r2SCAN gives CaTi₂N₃ [P3̄m1] an α²F-weighted log-average phonon energy from r2SCAN of 28.9 meV, a London magnetic penetration depth of the defect-free crystal from r2SCAN of 68 nm, a clean-limit coherence length (r2SCAN) of 29 nm, a superconducting gap variation over the Fermi surface (r2SCAN) of 22 % and an electron–phonon coupling constant times mean square phonon energy in r2SCAN of 1091 meV².

r2SCAN predicts that δ-AuSn has an α²F-weighted log-average phonon energy from r2SCAN of 6.7 meV, a London magnetic penetration depth of the defect-free crystal from r2SCAN of 33 nm, a clean-limit coherence length (r2SCAN) of 1482 nm and an electron–phonon coupling constant times mean square phonon energy in r2SCAN of 42 meV².

r2SCAN predicts that ReZn [P6̄m2] has an α²F-weighted log-average phonon energy from r2SCAN of 15.0 meV, a London magnetic penetration depth of the defect-free crystal from r2SCAN of 57 nm, a clean-limit coherence length (r2SCAN) of 110 nm, a superconducting gap variation over the Fermi surface (r2SCAN) of 82 % and an electron–phonon coupling constant times mean square phonon energy in r2SCAN of 184 meV².

r2SCAN gives Ra₃Au₂ [P4/mbm] an α²F-weighted log-average phonon energy from r2SCAN of 4.7 meV and an electron–phonon coupling constant times mean square phonon energy in r2SCAN of 6 meV².